tetragonal LaMgZnGe2 (space group I-4m2); r2SCAN; G: 36.4 GPa; Young's modulus of elasticity: 93.3 GPa; Poisson ratio (ν): 0.28; density: 5.91 g/cm3; bulk modulus B: 70.5 GPa; universal anisotropy index A^U: 0.29
monoclinic KVOCl4 (space group C2); r²SCAN+rVV10 shifted to the HSE06 gap; calculated offset of the absorption onset above the band gap: 0.02 eV; threshold energy for direct absorption of 10 per micrometer: 2.83 eV; direct absorption coefficient at 589 nm: 0.00 per μm; photovoltaic efficiency limit of a 0.5 μm film from direct optical transitions: 10.9 %
tetragonal Sc2MnCo5B2 (space group P4/mbm); r2SCAN; ρλ product along the least favorable axis: 58.3 ×10⁻¹⁶ Ω m²
monoclinic La3Pt4Al2 (space group C2/m); r2SCAN; elastic constant C46: -7.9 GPa
orthorhombic Nb2Se2ICl (space group Imm2); r²SCAN+rVV10; ΔEf: -1.1 eV per atom
monoclinic C11H12N6O3 (space group Cc); r²SCAN+rVV10 shifted to the HSE06 gap; long-wavelength refractive index: 1.81; optical dielectric constant: 3.27; refractive index n (λ = 589 nm): 1.87; long-wavelength birefringence: 0.494; optical birefringence at 589 nm: 0.571; Abbe coefficient: 18
trigonal V4Sn2CN (space group P-3m1); r2SCAN; spectral position of the reflectivity minimum: 420 nm; reflectance at the dip: 44 %
rhombohedral Ra2PI (space group R-3m); r²SCAN+rVV10; magnitude of the I quadrupole coupling constant: 28.0 MHz; highest-frequency I NQR line: 8.41 MHz
tetragonal LaPdGeSi2 (space group I4mm); r2SCAN; ħω_p: 4.70 eV; rms electron group velocity at EF: 8.61 ×10⁵ m/s; resistivity–mean free path product (ρλ): 19.9 ×10⁻¹⁶ Ω m²; plasma frequency along the direction where it is lowest: 2.58 eV; ħω_p (max): 5.46 eV; figure of merit ρλ along the optimal transport axis: 15.2 ×10⁻¹⁶ Ω m²
monoclinic YbTaH7 (space group P21/m); r2SCAN; cell volume per atom: 9 Å³/atom
Ba11Os4O24 (space group I41/a); r2SCAN; effective mass of holes in the a–b plane: 23 m0; c-axis hole mass mh,c: 16 m0
AgAu5 (space group Cm); r2SCAN; interband contribution to ε2 at 3 eV: 7.3; interband contribution to ε2 at 5 eV: 4.3
K2Li2NpO4 (space group C2/m); r²SCAN+U; calculated band gap Eg: 2.1 eV
tetragonal spinel copper manganite; r²SCAN+U; ħω_p: 1.58 eV; rms electron group velocity at EF: 1.87 ×10⁵ m/s; resistivity–mean free path product (ρλ): 38.4 ×10⁻¹⁶ Ω m²; plasma frequency along the direction where it is lowest: 1.20 eV; ħω_p (max): 2.14 eV; figure of merit ρλ along the optimal transport axis: 21.7 ×10⁻¹⁶ Ω m²
monoclinic Sr3Ga2Al (space group P21/c); r2SCAN; 4s-projected electron count per Ga site in the occupied bands: 1.4; mean energy of the filled gallium 4s states measured from the Fermi level: -5.84 eV; 4p-projected electron count per Ga site in the occupied bands: 2.9; mean energy of the filled gallium 4p states measured from the Fermi level: -1.71 eV; 3p-projected electron count per Al site in the occupied bands: 2.6; mean energy of the filled aluminum 3p states measured from the Fermi level: -2.11 eV
monoclinic Mn2AuBr8 (space group C2/m); r²SCAN+U+rVV10; 3d-projected electron count per Mn site in the occupied bands: 5.2; mean energy of the filled manganese 3d states measured from the Fermi level: -3.87 eV; 5d-projected electron count per Au site in the occupied bands: 9.2; mean energy of the filled gold 5d states measured from the Fermi level: -4.55 eV; 4p-projected electron count per Br site in the occupied bands: 5.4; mean energy of the filled bromine 4p states measured from the Fermi level: -2.31 eV